According to PBEsol, Al substituting for Ti in a stack of amorphous HfO2 sandwiched between TiN(001) electrodes, with 5.2 nm⁻² of excess O (at interface 1, 0.9 Å away from the last atomic plane of the electrode, bonded to 5×N and 1×O, 8.6×10¹³ cm⁻²) (remark: one site in one model; the defect moves or rebonds away from this site; includes another atom's leaving its site) has a Bader charge of the Al atom of 2.48 e.